{"formula": "the gas-phase ligand exchange PtCl2(CO)2 + GeH4 → PtHCl(CO)2 + GeH3Cl", "xc": "CCSD(T)//ωB97X-D3(BJ)", "remark": "not checked against measurements; its basis overbinds saddles with such heavy atoms, so the barrier is probably too low", "singlet TS enthalpy at 298 K with respect to the isolated reactants (step 2 of 2) [kJ mol⁻¹]": 98.2}
{"formula": "gas-phase ligand exchange Sc(acac)3 + BH3 → ScH(acac)2 + BH2OC(CH3)(CHC(CH3)(O))", "case": "acac: acetylacetonate", "xc": "r2SCAN-D4//ωB97X-D3(BJ)", "remark": "not checked against measurements", "singlet TS enthalpy at 298 K with respect to the isolated reactants (step 2 of 2) [kJ mol⁻¹]": 93.5}
{"formula": "gas-phase ligand exchange Ti(N(CH3)2)4 + SiH2I2 → Ti(N(CH3)2)3I + SiH2IN(CH3)2", "xc": "PW6B95-D3(BJ)//ωB97X-D3(BJ)", "remark": "not checked against measurements; part of the path wasn't followed, so the barrier may be higher", "relative enthalpy ΔH of the singlet TS at 298 K (separated reactants as zero) [kJ mol⁻¹]": -24.7}
{"formula": "gas-phase ligand-exchange reaction Rh(CH2CHCH2)(CO)2 + GeH4 → RhH(CO)2 + GeH3CH2CHCH2", "xc": "PW6B95-D3(BJ)//ωB97X-D3(BJ)", "remark": "not checked against measurements", "singlet TS enthalpy at 298 K with respect to the isolated reactants (step 2 of 2) [kJ mol⁻¹]": 67.4}